Computed values

When Ta2WB2 (P4/mbm) is calculated with GGA-PBE, the mass per unit volume is 15.31 g cm⁻³, the signed distance to the hull of all other phases (positive above) is -17 meV per atom, the atomization energy per atom is 8.11 eV/atom and the total density of states (TDOS) at EF is 0.21 per eV per atom. We ran r²SCAN+U+rVV10 on MnH3P2O8 (P-1) and found that its mass per unit volume is 2.64 g cm⁻³. When Rh2ZrIn (Fm-3m) is calculated with r²SCAN, the mass per unit volume is 10.09 g cm⁻³, the signed distance to the hull of all other phases (positive above) is 25 meV per atom, the atomization energy per atom is 5.55 eV/atom and the total density of states (TDOS) at EF is 0.70 per eV per atom. When RbAgBi2Se4 (Cmc21) is calculated with r²SCAN+rVV10, the mass per unit volume is 6.53 g cm⁻³, the signed distance to the hull of all other phases (positive above) is 27 meV per atom and the atomization energy per atom is 3.09 eV/atom. We ran r²SCAN on Mn2Co5P (P4/mmm) and found that its mass per unit volume is 8.04 g cm⁻³, its atomization energy per atom is 4.38 eV/atom and its total density of states (TDOS) at EF is 0.45 per eV per atom. We ran r²SCAN on ordered Ba0.5Sr0.5HfO3 (Pmc2_1) and found that its mass per unit volume is 7.95 g cm⁻³, its signed distance to the hull of all other phases (positive above) is 11 meV per atom and its atomization energy per atom is 7.00 eV/atom. When LaNF (C2/m) is calculated with r²SCAN+rVV10, the mass per unit volume is 6.32 g cm⁻³ and the atomization energy per atom is 6.07 eV/atom. When Mg2TcO4 (Imma) is calculated with r²SCAN, the mass per unit volume is 4.49 g cm⁻³ and the atomization energy per atom is 5.41 eV/atom. We ran GGA-PBE on CrNiP (Pnma) and found that its mass per unit volume is 6.80 g cm⁻³, its signed distance to the hull of all other phases (positive above) is -59 meV per atom, its atomization energy per atom is 4.64 eV/atom and its total density of states (TDOS) at EF is 0.70 per eV per atom. We ran r²SCAN+U on Li7Co4O12 (C2) and found that its mass per unit volume is 4.16 g cm⁻³ and its signed distance to the hull of all other phases (positive above) is 68 meV per atom. When HfMn2B4 (Immm) is calculated with r²SCAN, the mass per unit volume is 8.53 g cm⁻³, the atomization energy per atom is 6.00 eV/atom and the total density of states (TDOS) at EF is 0.27 per eV per atom. We ran r²SCAN+rVV10 on RbScBr3 (P63/mmc) and found that its mass per unit volume is 3.99 g cm⁻³, its signed distance to the hull of all other phases (positive above) is 3 meV per atom, its atomization energy per atom is 3.76 eV/atom and its total density of states (TDOS) at EF is 0.39 per eV per atom. When LiAgBaF6 (I-4) is calculated with r²SCAN+rVV10, the mass per unit volume is 4.59 g cm⁻³, the signed distance to the hull of all other phases (positive above) is 105 meV per atom and the atomization energy per atom is 3.97 eV/atom. We ran r²SCAN on Be3CoN3 (P6_3/mmc) and found that its mass per unit volume is 4.28 g cm⁻³ and its atomization energy per atom is 5.10 eV/atom. When CsLuMgTe3 (Cmcm) is calculated with GGA-PBE, the mass per unit volume is 5.18 g cm⁻³, the signed distance to the hull of all other phases (positive above) is -21 meV per atom and the atomization energy per atom is 3.47 eV/atom. We ran r²SCAN on SrPdSnGe2 (I4mm) and found that its mass per unit volume is 6.72 g cm⁻³, its atomization energy per atom is 3.92 eV/atom and its total density of states (TDOS) at EF is 0.33 per eV per atom. We ran GGA-PBE on DyPt2In (P6_3/mmc) and found that its mass per unit volume is 13.48 g cm⁻³, its signed distance to the hull of all other phases (positive above) is -32 meV per atom and its total density of states (TDOS) at EF is 0.56 per eV per atom. When MnV2O5 (Cc) is calculated with r²SCAN+U, the mass per unit volume is 4.68 g cm⁻³ and the signed distance to the hull of all other phases (positive above) is 37 meV per atom. When Zr4Ti2Zn9Al3 (R-3m) is calculated with GGA-PBE, the mass per unit volume is 6.33 g cm⁻³, the signed distance to the hull of all other phases (positive above) is 16 meV per atom, the atomization energy per atom is 3.42 eV/atom and the total density of states (TDOS) at EF is 0.75 per eV per atom. When Zn2BeCrN4 (I-4) is calculated with r²SCAN, the mass per unit volume is 5.10 g cm⁻³, the signed distance to the hull of all other phases (positive above) is 55 meV per atom and the atomization energy per atom is 4.13 eV/atom. We ran r²SCAN on hexagonal barium metatitanate (P6_3/mmc) and found that its mass per unit volume is 5.86 g cm⁻³, its signed distance to the hull of all other phases (positive above) is 8 meV per atom and its atomization energy per atom is 6.45 eV/atom. In experiments on it, the density is 5.806 g/cm³ (hexagonal). We ran r²SCAN on thorium diphosphate (R-3m) and found that its mass per unit volume is 3.50 g cm⁻³, its signed distance to the hull of all other phases (positive above) is 25 meV per atom and its atomization energy per atom is 6.20 eV/atom. When ThP2O7 (α, cubic, Pa-3) is measured, the density is 4.06 g/cm³ (powder). We ran r²SCAN on CuScP2Se6 (P31c) and found that its mass per unit volume is 4.23 g cm⁻³ and its atomization energy per atom is 3.60 eV/atom. When manganese metatitanate (R3c) is calculated with GGA-PBE, the mass per unit volume is 4.62 g cm⁻³, the signed distance to the hull of all other phases (positive above) is 36 meV per atom and the atomization energy per atom is 6.08 eV/atom. Measurements on it find a density of 4.68 g/cm³ (LiNbO3 structure (MnTiO3-II)). We ran r²SCAN+U on layered LiVO2 and found that its mass per unit volume is 4.17 g cm⁻³ and its signed distance to the hull of all other phases (positive above) is -46 meV per atom. In the lab, it shows a density of 4.4 g/cm³. When KHgAs (P6_3/mmc) is calculated with r²SCAN, the mass per unit volume is 5.83 g cm⁻³, the signed distance to the hull of all other phases (positive above) is -43 meV per atom, the atomization energy per atom is 1.85 eV/atom and the total density of states (TDOS) at EF is 0.03 per eV per atom. We ran r²SCAN on Na2ZrS3 (C2/m) and found that its mass per unit volume is 3.07 g cm⁻³ and its atomization energy per atom is 4.50 eV/atom. We ran r²SCAN+U on RbV3O6 (P2_1/m) and found that its mass per unit volume is 3.69 g cm⁻³. We ran r²SCAN+rVV10 on VOBrCl (C2) and found that its mass per unit volume is 3.80 g cm⁻³, its signed distance to the hull of all other phases (positive above) is 1 meV per atom and its atomization energy per atom is 4.46 eV/atom. When FeO (P4/nmm) is calculated with r²SCAN, the mass per unit volume is 6.21 g cm⁻³ and the total density of states (TDOS) at EF is 0.418 per eV per atom. As measured, FeO (wustite, Fm-3m) has a density of 5.956 g/cm³ (X-ray density from cell volume, diffraction). We ran r²SCAN on CaMgAu2 (Fm-3m) and found that its mass per unit volume is 9.19 g cm⁻³, its signed distance to the hull of all other phases (positive above) is 48 meV per atom, its atomization energy per atom is 3.34 eV/atom and its total density of states (TDOS) at EF is 0.41 per eV per atom. We ran GGA-PBE on MnP-type vanadium monoarsenide (Pnma) and found that its mass per unit volume is 6.83 g cm⁻³, its signed distance to the hull of all other phases (positive above) is 0 meV per atom, its atomization energy per atom is 4.68 eV/atom and its total density of states (TDOS) at EF is 0.52 per eV per atom. In the lab, VAs (Pnma) shows a density of 6.28 g/cm³.